Computed values

* (101)-oriented PdLa2BaO5 surface in P4/mbm, outermost layer La, subsurface 2 O, from the bulk band edges: DFT (r2SCAN) ionization potential 3.84 eV
* (100)-oriented SnCaBa surface in Pnma, outermost layer Ba, subsurface Ca, from the bulk band edges: hybrid DFT (HSE06) ionization potential 2.21 eV
* (311)-oriented ZnLiN surface in F-43m, outermost layer a half-occupied layer of Li, subsurface Zn, from the bulk band edges: DFT (r2SCAN) ionization potential 3.65 eV
* (101)-oriented scheelite HfGeO4 surface, outermost layer HfO, subsurface O, from the bulk band edges: hybrid DFT (HSE06) ionization potential 7.69 eV